Compound	Case	Theory	Remark	Isotropic ²⁷Al hyperfine coupling a [MHz]	Axial ²⁷Al hyperfine coupling b (A∥ = a + 2b) [MHz]
AlN	complex formed by Zr substituting for Al and a vacant Al site, charge 0, spin 1, about Cs symmetry, nucleus: Al with 4 N at 1.87 to 1.89 Å, 1.89 Å from the atom with the most spin, mean of 2 alike	r2SCAN on HSE06 geometries	the isotropic part lacks core polarization	-13.3	0.55